| formula | symmetry | functional | result |
|---|---|---|---|
| Ge$_5$Si | No. 44 | DFT-r2SCAN | volume 22.3 Å³ per atom |
| ZnSnMg$_2$O$_4$ | No. 25 | DFT-HSE06 | mean electron effective mass 0.36 electron masses |